BaTi2InO6 [Cm], on the lattice of BaTi2AlO6 by DFT-HSE06 → largest single-site spin moment (m<sub>max</sub>) 0.854 μB
MnCr<sub>2</sub>SiSe<sub>6</sub> [R3, rhombohedral] by DFT-HSE06 → largest single-site spin moment (m<sub>max</sub>) 4.513 μB
Cu2MnHfS4 [I-42m] by vdW-DF-C09 → largest single-site spin moment (m<sub>max</sub>) 4.274 μB
zircon GdVO<sub>4</sub>, (100) biaxial strain, ε = -1.5% by DFT-PBEsol → largest single-site spin moment (m<sub>max</sub>) 6.781 μB, strain energy E<sub>s</sub> 6.972 meV/atom, ⟨σ<sub>∥</sub>⟩ (tension positive) -5.290 GPa